First-principles data

1. orthorhombic TiMnAgSe4 in Imma: HSE06 (remark: doubtful: it includes the strain energy of another functional's geometry) enthalpy of formation -0.78 eV atom⁻¹
2. orthorhombic ordered HfCo2Mg0.5Zn0.5 in Amm2: HSE06 D(E) averaged from about 0.2 eV below to about 0.2 eV above E_F 0.091 states/eV per atom
3. YHfNO2 in I212121: r2SCAN enthalpy of formation -3.17 eV atom⁻¹
4. rhombohedral Al4PtRu3 in R-3m, (0001) plane strained biaxially by +0.75%: r2SCAN strain energy E_s 1.969 meV/atom, average in-plane normal stress (+ tensile, − compressive) 3.235 GPa
5. hexagonal Ir6MnTi in P-6m2: WC net spin moment 0.15 μB/atom
6. trigonal In3Ni2 in P-3m1, under uniaxial strain of +2.4% in the [0001] direction, other dimensions fixed: LDA (VWN) D(E) averaged from about 0.2 eV below to about 0.2 eV above E_F 0.335 states/eV per atom
7. Mg2ZrTiO6 in P4/mmm: PBEsol+U (remark: doubtful) orientationally averaged effective hole mass (harmonic average) 1.629 m₀
8. CsNa4LiBi2 in P3m1: HSE06 (remark: doubtful: the gap is so narrow that the bands may be crossed or inverted) theoretical E_g^dir 0.128 eV